When the formation of Si(OH)4 and SiH2(SiH3)2 from H2O and Si(OH)3(SiH(SiH3)2) in an aqueous medium (purely implicit solvation in pure water, undissociated molecules at 1 M) is calculated with LC-ωPBE-D3(BJ)/SMD//B3LYP-D4 (remark: checked against only a few measurements), the ΔG at 25 °C is -105.4 kJ mol⁻¹.
When HF + SiF3(AsH2) → SiF4 + AsH3 (in water) (purely implicit solvation in pure water, undissociated molecules at 1 M) is calculated with DLPNO-CCSD(T)/CBS//B3LYP-D4 plus ωB97M-V/SMD solvation (remark: checked against only a few measurements; the continuum hydrates HF too weakly), the ΔG at 25 °C is -96.9 kJ mol⁻¹.
When SiHF2(SiH3) + HOCl → HCl + SiF2(OH)(SiH3) (in water) (purely implicit solvation in pure water, undissociated molecules at 1 M) is calculated with ωB97M-V/SMD//B3LYP-D4 (remark: checked against only a few measurements), the ΔG at 25 °C is -370.1 kJ mol⁻¹ and the change in electronic energy on reaction is -375.6 kJ mol⁻¹.
When the formation of SiF4 and SiH(GeH3)2(SiH3) from HF and SiF3(Si(GeH3)2(SiH3)) in an aqueous medium (purely implicit solvation in pure water, undissociated molecules at 1 M) is calculated with ωB97M-V/SMD//B3LYP-D4 (remark: checked against only a few measurements; the continuum hydrates HF too weakly), the ΔG at 25 °C is -115.7 kJ mol⁻¹ and the change in electronic energy on reaction is -102.6 kJ mol⁻¹.
When the aqueous reaction HOCl + H16Si10 (SMILES [SiH2]1[SiH]2[SiH2][SiH]3[SiH2][SiH]1[SiH2][SiH]([SiH2]2)[SiH2]3) → HCl + H16OSi10 (SMILES O[SiH]1[SiH]2[SiH2][SiH]3[SiH2][SiH]([SiH2]2)[SiH2][SiH]1[SiH2]3) (purely implicit solvation in pure water, undissociated molecules at 1 M) is calculated with LC-ωPBE-D3(BJ)/SMD//B3LYP-D4 (remark: checked against only a few measurements), the ΔG at 25 °C is -321.2 kJ mol⁻¹.
We ran DLPNO-CCSD(T)/CBS//B3LYP-D4 plus ωB97M-V/SMD solvation on the aqueous reaction Si(NH2)(NHSiH3)3 + H3PO4 → NH3 + Si(NHSiH3)3(OP(O)(OH)2) (undissociated molecules at 1 mol/L in pure water, no explicit solvent) (remark: checked against only a few measurements) and found that its ΔG at 25 °C is -49.1 kJ mol⁻¹.
When H2O + Si(OH)3(OGeF3) → Si(OH)4 + GeF3(OH) (in water) (purely implicit solvation in pure water, undissociated molecules at 1 M) is calculated with PBE0-D3(BJ)/SMD//B3LYP-D4 (remark: checked against only a few measurements), the ΔG at 25 °C is -10.7 kJ mol⁻¹.
When the formation of Mo(O)2(OH)(NH2) and Mo(O)2F(OH) from HF and Mo(O)2(OH)(NHMo(O)2(OH)) in an aqueous medium (purely implicit solvation in pure water, undissociated molecules at 1 M) is calculated with PBE0-D3(BJ)/SMD//B3LYP-D4 (remark: checked against only a few measurements; the continuum hydrates HF too weakly), the ΔG at 25 °C is -74.3 kJ mol⁻¹.
We ran DLPNO-CCSD(T)/CBS//B3LYP-D4 plus ωB97M-V/SMD solvation on HCl + Al(OH)2(NHAlCl2(H2O))(H2O) = Al(OH)2(NH2)(H2O) + AlCl3(H2O) (aqueous, left to right) (purely implicit solvation in pure water, undissociated molecules at 1 M) (remark: checked against only a few measurements) and found that its ΔG at 25 °C is -57.2 kJ mol⁻¹.
We ran ωB97M-V/SMD//B3LYP-D4 on the aqueous reaction HOOCCOOH + Ti(OH)3(OTi(OH)3) → Ti(OH)3(OC(O)(C(O)(OH))) + Ti(OH)4 (purely implicit solvation in pure water, undissociated molecules at 1 M) (remark: checked against only a few measurements) and found that its ΔG at 25 °C is 8.3 kJ mol⁻¹ and its change in electronic energy on reaction is 20.0 kJ mol⁻¹.
We ran LC-ωPBE-D3(BJ)/SMD//B3LYP-D4 on H2O2 + In(OH)2(NHInCl2(H2O))(H2O) = InCl2(OOH)(H2O) + In(OH)2(NH2)(H2O) (aqueous, left to right) (purely implicit solvation in pure water, undissociated molecules at 1 M) (remark: checked against only a few measurements) and found that its ΔG at 25 °C is 23.5 kJ mol⁻¹.
We ran ωB97M-V/C-PCM//B3LYP-D4 on the aqueous process yielding P(O)(OH)2(OCd(OH)(H2O)2) + SeH2 from H3PO4 + Cd(OH)(SeH)(H2O)2 (purely implicit solvation in pure water, undissociated molecules at 1 M) (remark: checked against only a few measurements) and found that its ΔG at 25 °C is 30.6 kJ mol⁻¹.
We ran ωB97M-V/C-PCM//B3LYP-D4 on the aq. reaction yielding CH3(NH2) + SiF3(OP(O)(OH)2) from SiF3(NHCH3) + H3PO4 (purely implicit solvation in pure water, undissociated molecules at 1 M) (remark: checked against only a few measurements) and found that its ΔG at 25 °C is -13.7 kJ mol⁻¹.
We ran PBE0-D3(BJ)/SMD//B3LYP-D4 on SiF3(AsH2) + H2O2 → SiF3(OAsH2) + H2O (in water) (purely implicit solvation in pure water, undissociated molecules at 1 M) (remark: checked against only a few measurements) and found that its ΔG at 25 °C is -371.1 kJ mol⁻¹.
We ran PBE0-D3(BJ)/SMD//B3LYP-D4 on H2O2 + Ge(OH)(SiH3)3 → H2O + Ge(OOH)(SiH3)3 (in water) (purely implicit solvation in pure water, undissociated molecules at 1 M) (remark: checked against only a few measurements) and found that its ΔG at 25 °C is 5.7 kJ mol⁻¹.
We ran r2SCAN-D4/SMD//B3LYP-D4 on H2O + Al(OH)2(AsH2)(H2O) → AsH3 + Al(OH)3(H2O) (in water) (purely implicit solvation in pure water, undissociated molecules at 1 M) (remark: checked against only a few measurements) and found that its ΔG at 25 °C is -85.3 kJ mol⁻¹.